At the SevenNet-0 (machine-learned potential) level, neutral gold on the zirconium site (Au_Zr) in AgAuHfZr in P4mm, no. 99 (32-atom cell, μi = μi(pure element)) shows a formation energy of 0.42 eV.
According to BEEF-vdW, a (010)-oriented GeNi2SiTa2 surface in Pmc21, no. 26 (14.1 Å thick layer) has a calculated band gap of 0.00 eV.
According to hybrid DFT (HSE06), the (11-20) surface of Rb2K2CdP2 in R-3m (8.7 Å film) has an ionization energy of 3.01 eV.
According to r2SCAN+rVV10, a substitutional antimony impurity at the sulfur site (Sb_S) (site 7 of 7) in Nb2S7SeW2 in P3m1, no. 156 (4.76% Sb substitution) has a density of states within about 0.4 eV of the Fermi level of 0.363 states/eV per atom.
At the DFT-PBEsol level, a neutral Ge vacancy (site 6 of 6) in Ge6SSe4Te in P1 (24-atom cell) shows a mean outward shift of the defect site's first shell of neighbours of 0.071 Å and a largest shift of a host atom of 0.373 Å.
According to HSEsol, the (110) surface of PbClBr in Pnma (7.8 Å film) has a calculated band gap of 4.20 eV.
According to DFT-PBEsol, CaCu3Ge4O12 in Im-3 has a formation energy of -1.51 eV/atom.
According to mBEEF, a neutral scandium monovacancy (V_Sc) in Al3N5Sc2 in Imm2, no. 44 (50 atoms per supercell) has a net spin moment of the cell of 3 μB and a largest spin moment on one atom of 0.564 μB.
According to HLE16, Bi2LiNa5O8 in Cmmm, no. 65 has a calculated band gap of 0.92 eV.
According to EAM (force field), Cu2Pd2Pt in Pm, no. 6 has a transverse speed of sound in a polycrystal of 1.919 km/s and an elastic Debye temperature of 268.9 K.
According to DFT-PBEsol, Ru3V5 in Cmmm, no. 65 has a density of states within about 0.4 eV of the Fermi level of 0.935 states/eV per atom.
According to DFT (LDA), a (100) film of CaPd4In2 (about 8 Å thick (on the ordered crystal's own axes), with Pb for the outermost In) (remark: doubtful) has a density of states within about 0.2 eV of the Fermi level of 0.569 states/eV per atom.
At the hybrid DFT (HSE06) level, Sn substituting for Sb in BaLaSb in I4/mmm (1 in 10) shows a substitution energy of 0.87 eV.
At the SG4 level, AlAu3Ni4 in Fmmm, no. 69 (remark: doubtful: the average over energy may be far from the value at the Fermi level itself, and can even change the other way) shows a density of states within about 0.4 eV of the Fermi level of 0.887 states/eV per atom.
According to DFT (r2SCAN), a neutral Cd vacancy (site 2 of 4) in MgCd4Hg3S8 in P3m1 (48-atom cell, from the pure elements) has a formation energy of 4.36 eV.
At the DFT-PBEsol level, a neutral zirconium monovacancy (V_Zr) in GaLiPtZr in F-43m, no. 216 (32 atoms per supercell) shows a calculated widest gap near the Fermi level of 0.943 eV and a calculated gap between filled and empty levels of 0.000 eV.